{"compound": "methylated a-SiO2 (SiOCH model) with 2.8 Si-CH3 and 1.4 OH per nm²", "system": "reaction O-[C4H12NSi]* + Ru(acac)3 → O-Ru(acac)2* + [C4H12NSi]acac (Ru(acac)3 = tris(acetylacetonato)ruthenium) at a full inhibitor layer of bis(dimethylamino)dimethylsilane (bound by SiMe2(NMe2)2 + H* → SiC4H12N* + C2H7N; 0.7 per nm²), 1.45 nm² cell", "method": "r²SCAN+rVV10", "remark": "not checked against measurements; a higher saddle may lie on the way; crowded by its periodic images; one patch of a glass that a learned potential made; the slab may have a lower form", "activation barrier (from the adsorbed state) [eV]": 3.54}
{"compound": "a-InGaZnO4 model prepared by cooling at 3 K/ps", "system": "Ga atom (bonded to 4 O; 2.33 Å from the defect) at interstitial H (charge -1; as a hydroxyl; nearest metals Zn at 2.3 Å, Ga at 2.3 Å, In at 2.5 Å, Ga at 2.8 Å and In at 2.8 Å)", "method": "LAK on r²SCAN geometries", "remark": "such values missed their lab check; a learned potential made the glass; it may ionize in a larger cell; metals trap two of the electrons, and in HSE06 such forms are almost never as stable as charge +1; the sign means little, as η is near 1", "quadrupole coupling C_Q of ⁷¹Ga [MHz]": 11.5}